Calculated properties

## CuScSb2S5 (Cmc21), Sc on Sb's site, site 4a at 0 0.35 0.78
DFT-HSE06 results
remark: further charges may be stable
transition level above valence band (0/-2): 1.54 eV
transition level below conduction band (0/-2): 0.04 eV